DFT results

a-InGaZnO4 (low density, 4.75 g/cc), O atom (bonded to 1 In, 1 Ga and 1 Zn; 3.17 Å from the defect) at an O vacancy (charge 0; the missing O was bonded to 3 In and 1 Ga; nearest metals In at 1.6 Å, In at 2.2 Å, In at 2.5 Å, Ga at 2.6 Å and Zn at 3.4 Å) by LAK on r²SCAN geometries (remark: such values missed their lab check; a learned potential made the glass) -> quadrupole coupling C_Q of ¹⁷O 5.77 MHz
amorphous Si3N4 surface with 4.3 NH2 and 4.3 NH groups per nm², C atom (in C2H4; bonded to 2 H and C, and to N of the surface) of reacted C2H4 (inserted into a surface Si-N bond), adsorbed at a surface density of 0.86 × 10¹⁴ per cm² by r²SCAN ΔSCF on r²SCAN+rVV10 geometries (remark: not checked against measurements; one small patch, and a learned potential made the glass; the surface is metastable, as it has a lower form; other products may be lower) -> core-level C 1s binding-energy shift (relative to C bonded to 2 H and C in gaseous C2H4) -1.79 eV, initial-state part of the C 1s shift (relative to C bonded to 2 H and C in gaseous C2H4) -0.03 eV, final-state (screening) part of the C 1s shift (relative to C bonded to 2 H and C in gaseous C2H4) -1.76 eV
gaseous SeF⁻, singlet, anion of: selenium monofluoride by ωB97X-D3(BJ) -> Se-F distance 1.847 Å
interstitial O in amorphous In-Ga-Zn oxide (In:Ga:Zn = 4:1:1), at a site where it rests at charge 0 as a peroxide ion, with O bonded to In at 2.12 Å, Ga at 2.18 Å, and O bonded to Zn at 1.97 Å, In at 2.12 Å by HSE06 (relaxed in HSE06) (remark: a learned potential made the glass; not checked against measurements, and a related check on crystals missed; one site in one model; includes a lasting rearrangement of the glass; a lower form of another sort isn't counted; the glass itself moved as HSE06 relaxed it) -> effective correlation energy U -0.62 eV
gas-phase ion-pair dissociation e⁻ + MoOCl4 → MoOCl3⁺ + Cl⁻ + e⁻ by B2GP-PLYP-D3(BJ)//ωB97X-D3(BJ) (remark: not checked against measurements) -> thermochemical threshold energy at 0 K 7.11 eV
Zn(C2H5)2 adsorbed on Ir(111) precovered with 15.5 Zn per nm², 1.03 nm² cell by RPBE//rev-vdW-DF2 (remark: the same calculation in rev-vdW-DF2 missed its lab check on clean surfaces) -> adsorption energy (negative if bound) 0.49 eV
an isolated pair of neutral Li and Nb atoms, lowest electronic state found by scalar-relativistic r²SCAN -> highest occupied orbital energy (0.1 Å apart) -4.34 eV, highest occupied orbital energy (0.125 Å apart) -4.34 eV, highest occupied orbital energy (0.15 Å apart) -4.36 eV, highest occupied orbital energy (0.2 Å apart) -4.44 eV, highest occupied orbital energy (0.25 Å apart) -4.49 eV, highest occupied orbital energy (0.3 Å apart) -4.24 eV
polar orthorhombic (Pca21) ZrO2 with Sb on 12.5% of the cation sites and compensating vacancies on 3.12% of the O sites, stress-free, single Zr28Sb4O62 special quasirandom structure, collective polarization reversal through the nonpolar tetragonal intermediate by r²SCAN+rVV10 -> mean travel of the anions relative to the cations 0.431 Å, effective charge of an anion over its travel -1.88 e